Calculated properties

crystal; symmetry; theory; colour CIELAB (L*); colour CIELAB (a*); colour CIELAB (b*); colour CIELAB (C*)
Ba2PdAl; R3m; r²SCAN+rVV10; 82; -1; 11; 11
BaSrAu2P2; P-3m1; r²SCAN; 70; 0.00; -1; 1